| Compound | System | Functional | Remark | Binding energy (positive = bound) relative to interstitial H located 8.6 Å into the Ge, with the Fermi level at the Ge valence band maximum [eV] | H binding energy referenced to an interstitial site 8.6 Å inside the Ge (Fermi level at the center of the Ge bandgap, positive if favorable) [eV] | BE vs. interstitial H at depth 8.6 Å in Ge (E<sub>F</sub> at Ge CB edge, positive = bound) [eV] |
|---|---|---|---|---|---|---|
| Ge dangling bond (backed by three Ge) with added H near the interface of GeO2 on Ge(001) (model 2) | z = 0.0 Å into Ge, with z = 0 at interface 2 | DFT (r2SCAN) | one site in one model; a lower structure may be missing; not checked against measurements | 1.93 | 1.93 | 1.75 |